Simulation summary

sulvanite (Cu₃S₄V) by GGA-PBE → unit-cell parameter a 5.433 angstrom, density 3.830 g/cm^3, mean nearest-neighbour distance 2.252 angstrom [measured: a = 5.37 Å (cubic, primitive cell), density = 3.92 g/cm³ (sulvanite, calculated from unit cell, X-ray)]
monoclinic Al₂Ga₃InN₆ [Cm] by PET-OMat-S+D3(BJ) (machine-learned potential) → Voigt–Reuss–Hill shear modulus 99.34 GPa, Young's modulus (Voigt–Reuss–Hill average) 250.2 GPa